SrPtO₃ in Imma, ε_biax = +1% in the (100) plane | HISS | theoretical minimum vertical band gap 2.216 eV | strain-induced change in total energy 2.915 meV per atom | mean in-plane normal stress in the tension-positive convention 3.834 GPa
SrMgO4 in C2 | DD-RSH-CAM | theoretical minimum vertical band gap 7.898 eV
Al₂Se₂ClBr in Cm | r2SCAN+D3(BJ) | theoretical minimum vertical band gap 3.832 eV
Si5GeSn4 in I-4m2, at 4 GPa | HISS+SOC | theoretical minimum vertical band gap 0.951 eV